| Crystal | Space group | Case | Theory | Remark | Result |
|---|---|---|---|---|---|
| SrLaGe4 | I-4m2 | - | HSE06 | doubtful: it includes the strain energy of another functional's geometry | formation energy -0.60 eV/atom |
| TaGe(001) slab | P2₁3 | slab thickness = 12.7 Å | r²SCAN | - | work function 4.22 eV |
| TiCuAg3Al | Amm2 | - | r²SCAN | - | mean distance from Ag to its 14 nearest neighbours 2.917 Å |
| MgTl2SiTe4 | I-42m | - | AM05 | - | hole mass (harmonic mean over directions) 0.438 m_e |
| CaYSe₂ | R3̄m | Cl-on-Se substitution, site fraction 1/14 | AM05 | doubtful: it includes the strain energy of another functional's geometry | substitution energy 1.06 eV |
| V₃W₅ | P4/mmm | - | MACE-MPA-0 (machine-learned potential) | - | bulk modulus 308 GPa |
| Ta₃Nb₄N₇ | Amm2 | Hf-on-Nb substitution (site 4 of 4), 25% Hf doping | optB88-vdW | - | density of states within about 0.4 eV of the Fermi level 0.257 states/eV per atom |
| Sn₅CdTe₃Se₃ | P1 | - | r²SCAN | doubtful: the cell and its end members may not have kept one structure | energy of mixing from Sn5CdSe6 and Sn5CdTe6 in the C2/m structure 4.403 meV/atom |